Simulation summary

Q: What does r2SCAN give for Ti₅CN₄ (#166)?
A: The V/N is 9.6 Å³/atom.

Q: What does r2SCAN give for the (101̄0) surface plane of lanthanum ruthenium boride (LaRu₃B₂) (#191)?
A: The work function Φ is 2.56 eV.